Calculated properties

hybrid DFT (HSE06) gives NaLiZrF$_6$ (P312) (remark: doubtful: it includes the strain energy of another functional's geometry) a ΔH$_{mix}$ relative to Na$_2$ZrF$_6$ (P$\bar{3}$1m) and Li$_2$ZrF$_6$ (P$\bar{3}$1m) of 14.33 meV per atom.